Task: estimate the r²SCAN result for SrAl2S4 (No. 97).
Answer: volume per atom 23.6 Å^3/atom

Task: estimate the r²SCAN result for NbPt3Si (No. 12).
Answer: E_form -0.57 eV atom⁻¹

Task: estimate the r²SCAN result for Mn2FeB2 (No. 127).
Answer: G 164 GPa and Young's modulus (Y) 394 GPa

Q: What does r²SCAN give for Lu2Zr2O7 (No. 38)?
A: The D_calc is 7.82 g/cc, the formation energy ΔEcp relative to the most competing phases is 96 meV per atom and the energy of cohesion is 7.35 eV atom⁻¹.

Q: What does r2SCAN with spin-orbit coupling give for CaAgBi (No. 62)?
A: The signed inversion gap at the r2SCAN level (positive if normal, negative if inverted) is -0.38 eV.

Task: estimate the PBEsol+DMFT at 600 K result for Ti6N5 (No. 12).
Answer: magnetic-ion character at the poorer band edge in DMFT, set to 0 if gapless or if a wide band determines the gap 0.00 %

Q: What does PET-MAD, harmonic, on a structure that the potential relaxed and DFT didn't give for Sr3SnOS4 (No. 29)?
A: The MLIP-predicted lowest ω_opt(Γ) (< 0 if imaginary) is 52 cm⁻¹, the maximum phonon frequency at Γ from a machine-learned interatomic potential (no NAC) is 639 cm⁻¹, the lowest phonon frequency at cell-doubling wavevectors from a machine-learning potential (negative if imaginary) is 34 cm⁻¹, the frequency of the most unstable phonon mode with a machine-learned interatomic potential (negative, or 0 if all modes are stable) is 0 cm⁻¹, the MLIP maximum phonon frequency is 642 cm⁻¹ and the mean phonon frequency ⟨ω⟩ (MLIP) is 194 cm⁻¹.

Experimentally, Co3(AsO4)2 (P21/c) has a density of 5.2 g/cm³ (single crystal, X-ray density, X-ray diffraction).
Q: What does r2SCAN+U give for Co3(AsO4)2 (No. 166)?
A: The D_calc is 5.37 g/cc and the formation energy ΔEcp relative to the most competing phases is 29 meV per atom.

Task: estimate the r²SCAN result for ZrTa2Ge3 (No. 1).
Answer: net magnetization 0.00 μB per atom

Q: What does r²SCAN give for the (210) surface of V2CrAl (F-43m)?
A: The surface energy is 2.24 J/m².

Q: What does r2SCAN+rVV10 give for CuP (No. 139) (non-spin-polarized)?
A: The D_calc is 4.66 g/cc, the energy of cohesion is 3.87 eV atom⁻¹ and the N(EF) is 0.383 per eV per atom.

Task: estimate the r2SCAN+rVV10 result for CdTh5Se4 (No. 12).
Answer: E_form -1.35 eV atom⁻¹

Task: estimate the r2SCAN+U result for GaMo2O6 (Pc).
Answer: net magnetization 0.00 μB per atom

Task: estimate the r2SCAN+rVV10 result for GeSi2N4 (No. 164).
Answer: E_form -0.86 eV atom⁻¹

Q: What does r²SCAN give for CaLaNi (No. 63)?
A: The G is 11 GPa and the Young's modulus (Y) is 29 GPa.

Task: estimate the r²SCAN result for Th5Pt4Cd (No. 47).
Answer: largest atomic magnetic moment 0.11 μB, saturation magnetic polarisation Js 0.00 T, magnitude of the spin polarization at the Fermi level 0.00 % and energy of the lowest non-ferromagnetic order relative to the ferromagnetic state -42 meV per magnetic atom